{"formula": "C8H14O6Se2", "sg": "No. 2", "xc": "PBEsol+D3", "formation energy [eV/atom]": -0.46}
{"formula": "Cd3Pb2Se4Te", "sg": "R3m", "xc": "r2SCAN meta-GGA", "formation energy [eV/atom]": -0.58}
{"formula": "Ge2ZrTiO6", "sg": "Pm", "xc": "DFT (PBEsol)", "formation energy [eV/atom]": -2.42}
{"formula": "Y2CoNi4Sn3", "sg": "P-4m2", "xc": "DFT (PBEsol)", "formation energy [eV/atom]": -0.41}
{"formula": "SnV3S5Te3", "sg": "No. 156", "xc": "rev-vdW-DF2", "formation energy [eV/atom]": -0.58}
{"formula": "FePtNi3", "sg": "No. 44", "xc": "PET-OMat-S (machine-learned potential)", "formation energy [eV/atom]": -0.09}
{"formula": "HfSnSSe3", "sg": "Cm", "xc": "rev-vdW-DF2", "formation energy [eV/atom]": -0.85}
{"formula": "Cr6InP", "sg": "Pm-3", "xc": "vdW-DF-cx", "formation energy [eV/atom]": 0.08}
{"formula": "Sc4HfCd5", "sg": "P4/mmm", "xc": "MACE-MPA-0 (machine-learned potential)", "formation energy [eV/atom]": -0.22}
{"formula": "MgHg7S5Se3", "sg": "P3m1", "xc": "SevenNet-0 (machine-learned potential)", "formation energy [eV/atom]": -0.29}
{"formula": "BaCoBi2", "sg": "No. 63", "case": "in the ferromagnetic phase", "xc": "DFT (PBEsol)", "formation energy [eV/atom]": -0.37}
{"formula": "Co4Si", "sg": "No. 87", "case": "in the ferromagnetic phase", "xc": "r2SCAN meta-GGA", "formation energy [eV/atom]": -0.13}
{"formula": "Ba2IrInO6", "sg": "No. 12", "xc": "DFT (PBEsol)", "formation energy [eV/atom]": -1.93}
{"formula": "AgAlTiSe4", "sg": "No. 82", "xc": "SevenNet-l3i5+D3(BJ) (machine-learned potential)", "formation energy [eV/atom]": -0.67}
{"formula": "Y2ZnMnO6", "sg": "No. 12", "case": "in the ferromagnetic phase", "xc": "DFT (PBEsol)", "formation energy [eV/atom]": -2.66}
{"formula": "InAl3PAs3", "sg": "No. 25", "xc": "HSE06 hybrid DFT", "formation energy [eV/atom]": -0.57}